Calculations on TiNiAl4 in P-1 with HSE12 (remark: doubtful: it includes the strain energy of another functional's geometry) yield an energy relative to the F222 order of -112.8 meV/atom.